First-principles data

With r2SCAN+rVV10, we obtain for triclinic KHSO$_4$·H$_2$O (space group P1) a formation energy of -1.5 eV/atom. Calculations on rhombohedral B$_2$H$_2$MgTi (space group R3m) with DFT (PBE) yield a formation energy of -0.4 eV/atom. With DFT (r2SCAN), we obtain for orthorhombic Au$_2$Mn$_6$Pt (space group Fmmm) a formation energy of -0.4 eV/atom. With DFT (r2SCAN), we obtain for tetragonal CoMnSe$_2$ (space group I-42d) a formation energy of -0.6 eV/atom. Calculations on monoclinic ClGdO$_4$W (space group C2/m) with r2SCAN+rVV10 yield a formation energy of -2.8 eV/atom. Calculations on orthorhombic CdTe$_4$Y$_2$ (space group Pnma) with r2SCAN+rVV10 yield a formation energy of -1.3 eV/atom. With r2SCAN+rVV10, we obtain for Na2LuBiS4 (space group I-4m2) a formation energy of -1.5 eV/atom. With DFT-LDA, we obtain for Bi2I3Cl3 (space group Fdd2) a formation energy of -0.8 eV/atom.